Simulation summary

Crystal, Symmetry, Functional, Result
Al2B2PAs3, Cm, HISS, V/N 17 Å^3/atom
ordered PbSnS₁.₅Se₀.₅, "R3̄m, No. 166", DFT-HSE06, theoretical lowest direct band-gap energy E_dir 0.230 eV